Calculated properties

| formula | space group | functional | average distance from the Mg site to its 5 nearest neighbors [Å] |
|---|---|---|---|
| Mg₂MoO₄ | C2/c, No. 15 | r²SCAN | 2.130 |